Computed values

B2 SbU; r2SCAN+rVV10; number of electrons in occupied 6d states per U atom: 2.6; number of electrons in occupied 5f states per U atom: 3.0; centre of gravity of the occupied U 5f states with respect to the Fermi energy: -0.64 eV; number of electrons in occupied 5s states per Sb atom: 1.4; centre of gravity of the occupied Sb 5s states with respect to the Fermi energy: -9.32 eV; number of electrons in occupied 5p states per Sb atom: 3.2
CuO8P2Sn in P21/m; r2SCAN+U; Cu-site μ_spin magnitude (incl. SOC): 0.75 Bohr magnetons
AsHf2P in P63/mmc; DFT-r2SCAN; perceptual lightness L*: 74; CIE a*: 0.00; b*: 2; metric chroma C*ab: 2
BiBr6Fr2Na in Fm-3m; r2SCAN+rVV10; average net Bader charge per Fr atom: 0.88 e; average net Bader charge per Na atom: 0.87 e; average net Bader charge per Bi atom: 1.55 e; average net Bader charge per Br atom: -0.70 e
YBi2F11 in Ibam; DFT-r2SCAN; wavelength of the dip in R(λ): 610 nm; reflectance at the dip: 3 %
AlGaSr2Te5 in Cmc21; r2SCAN+rVV10; mean atomic volume: 31.6 Å3/atom
NbSe4Ta in P-6m2; r2SCAN+rVV10; interband ε2 at 0.5 eV: 0.40; interband ε2 at 0.75 eV: 0.16; interband ε2 at 1 eV: 0.34; interband ε2 at 1.25 eV: 5.8; interband ε2 at 1.5 eV: 5.2; interband ε2 at 2 eV: 4.9
BrHPaTe in R3m; r2SCAN+rVV10; m(Pa): 0.77 Bohr magnetons; m(Te): -0.05 Bohr magnetons
IrGa in P213; DFT-r2SCAN; Ir 5d projected DOS at the Fermi level (states/eV per Ir atom): 0.50; Ga 4s projected DOS at the Fermi level (states/eV per Ga atom): 0.013; Ga 4p projected DOS at the Fermi level (states/eV per Ga atom): 0.11
CaCu3Ga2 in P6/mmm; DFT-r2SCAN; Drude plasma energy ħΩ_p: 5.68 eV; rms band velocity at the Fermi level: 7.46 ×10⁵ m/s; ρ·λ: 12.4 ×10⁻¹⁶ Ω m²; minimum plasma energy ħω_p: 5.01 eV; plasma frequency along the direction where it is highest: 6.82 eV; product of bulk resistivity and mean free path (ρ0λ) along the optimal axis: 10.2 ×10⁻¹⁶ Ω m²
KO8P2Pu in C2/m; r2SCAN+U; formation energy per atom: -2.65 eV/atom
CuLuSe3Sr in Cmcm; DFT-HSE06; calculated lowest direct bandgap: 2.18 eV; calculated SOC-corrected band gap: 1.88 eV